MgHf4Se8 (R-3m) by r²SCAN → lattice constant a 7.444 Å, lattice constant c 19.55 Å
1T-niobium disulfide (P-3m1), silicon-for-sulfur substitution (SiS), Si doping level: 5.56% by r2SCAN+D3(BJ) → lattice constant a 3.370 Å, lattice constant c 5.780 Å, mean distance from the doped site to its 3 nearest neighbours 2.564 Å, change in volume per atom -1.708 %
Mg2CuGaSe4 (I-42m), chlorine-for-selenium substitution (ClSe), site fraction 1/20 by HSE → lattice constant a 5.825 Å, lattice constant c 11.58 Å, mean distance from the doped site to its 4 nearest neighbours 2.722 Å, change in volume per atom 1.124 %
GaAl4P4As (I-4) by r²SCAN → lattice constant a 8.716 Å, lattice constant c 5.513 Å
WAlO4 (Cmmm), Zr substituting for W, 1 in 4 by r²SCAN → lattice constant a 6.378 Å, lattice constant b 6.590 Å, lattice constant c 2.927 Å, mean distance from the doped site to its 6 nearest neighbours 2.079 Å, change in volume per atom 3.190 %
Pb4S2SeTe (P-1) by r²SCAN → lattice constant a 4.359 Å, lattice constant b 7.534 Å, lattice constant c 15.14 Å
magnesium boron nitride (P4/mmm), mercury-for-boron substitution (HgB), site fraction 1/8 by r²SCAN → lattice constant a 3.079 Å, lattice constant c 8.061 Å, mean distance from the doped site to its 2 nearest neighbours 1.974 Å, change in volume per atom 2.361 %
RuPtNi3Al5 (P4mm) by r²SCAN → lattice constant a 2.962 Å, lattice constant c 14.36 Å, density 8.001 g/cm³, mean distance to the nearest neighbour 2.519 Å, shortest distance between two atoms 2.490 Å
vanadium diselenide (R3m) by r2SCAN+D3(BJ) → lattice constant a 3.330 Å, lattice constant c 19.02 Å, density 5.698 g/cm³, mean distance to the nearest neighbour 2.487 Å, mean spacing of the layers 6.341 Å
Cd2Zn4S3Se3 (P3m1), P substituting for S (site 1 of 3), 1 in 12 by r²SCAN → lattice constant a 3.978 Å, lattice constant c 20.08 Å, mean distance from the doped site to its 4 nearest neighbours 2.355 Å, change in volume per atom -0.230 %
V4C2Si (Cmcm), Ge substituting for Si, 1 in 6 by r²SCAN → lattice constant a 3.041 Å, lattice constant b 9.755 Å, lattice constant c 10.29 Å, mean distance from the doped site to its 6 nearest neighbours 2.467 Å, change in volume per atom 0.465 %
Sn4AsTe7 (P-3m1), bromine-for-tellurium substitution (BrTe) (site 4 of 4), site fraction 1/21 by r2SCAN+rVV10 → lattice constant a 4.224 Å, lattice constant c 24.38 Å, mean distance from the doped site to its 6 nearest neighbours 3.226 Å, change in volume per atom 1.134 %
Sn5Ge7Si4 (P3m1), aluminum-for-tin substitution (AlSn) (next to 3 Si and 1 Sn), site fraction 1/15 by r²SCAN → lattice constant a 4.132 Å, lattice constant c 27.49 Å, mean distance from the doped site to its 4 nearest neighbours 2.490 Å, change in volume per atom -1.175 %
Ca2AgIn, (100) film, about 10 Å thick ({110} on the underlying cubic axes) by GGA-PBEsol → lattice constant a 3.729 Å, lattice constant b 10.54 Å, mean distance to the nearest neighbour 3.125 Å, height between the outermost atoms 8.354 Å
Ga5N2As2Sb (R3m), silicon-for-arsenic substitution (SiAs) (site 1 of 2), site fraction 1/8 by r²SCAN → lattice constant a 3.721 Å, lattice constant c 47.09 Å, mean distance from the doped site to its 4 nearest neighbours 2.320 Å, change in volume per atom -0.916 %
Mg4Pd5Au4 (C2/m) by r²SCAN → lattice constant a 14.38 Å, lattice constant b 4.058 Å, lattice constant c 10.16 Å, β of the conventional cell 134.9 °
δ′-dititanium nitride, yttrium-for-titanium substitution (YTi), site fraction 1/20 by r²SCAN → lattice constant a 4.166 Å, lattice constant c 8.944 Å, mean distance from the doped site to its 3 nearest neighbours 2.272 Å, change in volume per atom 2.848 %
Ni3Zn2B (C2/m) by r²SCAN → lattice constant a 16.77 Å, lattice constant b 2.608 Å, lattice constant c 6.118 Å
Pt3PdTe8 (C2/m) by r²SCAN → lattice constant a 10.85 Å, lattice constant b 8.105 Å, lattice constant c 8.863 Å
VWIr2 (P4/mmm) by r²SCAN → lattice constant a 3.874 Å, lattice constant c 3.806 Å
InAlBP3 (Pmn21), tin-for-indium substitution (SnIn), site fraction 1/4 by r²SCAN → lattice constant a 3.720 Å, lattice constant b 11.58 Å, lattice constant c 5.186 Å, mean distance from the doped site to its 4 nearest neighbours 2.535 Å, change in volume per atom -0.505 %
Sr4MoO6 (R-3c), potassium-for-strontium substitution (KSr) (6-fold site), site fraction 1/16 by r²SCAN → lattice constant a 9.798 Å, lattice constant c 11.99 Å, mean distance from the doped site to its 6 nearest neighbours 2.546 Å, change in volume per atom -0.003 %
Y8GeAs4S3 (R-3m) by r²SCAN → lattice constant a 8.110 Å, lattice constant c 19.83 Å
YPt2GaGe (P4/nmm) by r²SCAN → lattice constant a 4.210 Å, lattice constant c 10.35 Å, density 11.25 g/cm³, mean distance to the nearest neighbour 2.606 Å, shortest distance between two atoms 2.393 Å
Y2Cr2C3 (C2/m), nitrogen-for-carbon substitution (NC) (3-fold site), site fraction 1/12 by r²SCAN → lattice constant a 10.39 Å, lattice constant b 3.360 Å, lattice constant c 5.541 Å, mean distance from the doped site to its 3 nearest neighbours 1.971 Å, change in volume per atom -0.598 %
CaPd12Sn3 (P4/mmm), gold-for-palladium substitution (AuPd) (site 2 of 5), Au doping level: 8.33% by r²SCAN → lattice constant a 4.071 Å, lattice constant c 15.93 Å, mean distance from the doped site to its 12 nearest neighbours 2.853 Å, change in volume per atom 1.275 %
Rb2AgFeF6 (Fm-3m) by r²SCAN (remark: not the ground state) → lattice constant a 8.646 Å
Hf6NiTe2 (P31m) by r²SCAN → lattice constant a 7.604 Å, lattice constant c 3.665 Å
beta-Ti3Au by r²SCAN → lattice constant a 5.084 Å [measured: a = 5.096 Å (A15, X-ray diffraction)]
MgYSc4Se8 (R3m) by r²SCAN → lattice constant a 7.957 Å, lattice constant c 19.80 Å
CaCoGa4 (P21/m), aluminum-for-cobalt substitution (AlCo), site fraction 1/4 by r²SCAN → lattice constant a 4.141 Å, lattice constant b 6.580 Å, lattice constant c 8.031 Å, mean distance from the doped site to its 7 nearest neighbours 2.619 Å, change in volume per atom 2.996 %
A15 Ti3Pd, mercury-for-palladium substitution (HgPd), site fraction 1/8 by r²SCAN → lattice constant a 5.057 Å, mean distance from the doped site to its 12 nearest neighbours 2.872 Å, change in volume per atom 0.958 %